Calculated properties

4H-SiC in P63mc, silicon vacancy defect, 4H polytype, charge -1, spin 3/2, on the hexagonal site of Si, about C3v symmetry, nucleus: C with 4 Si at 1.88 to 1.91 Å, 2.96 Å from the atom with the most spin, mean of 3 alike
functional: HSE06
smallest-magnitude principal value of the ¹³C hyperfine tensor: 4.01 MHz
principal ¹³C hyperfine coupling constant of intermediate magnitude: 4.09 MHz
principal ¹³C hyperfine coupling constant of largest magnitude: 7.47 MHz
core-polarization contribution to the ¹³C isotropic hyperfine coupling constant: -1.03 MHz